| Crystal | Symmetry | Theory | Result |
|---|---|---|---|
| N3S4Cl | P21/m, monoclinic | r2SCAN+D4 | formation energy per atom 0.34 eV per atom |
| MgTiNi2Si2 | P21/m | DFT (r2SCAN) | magnetic moment 0.00 μB per atom |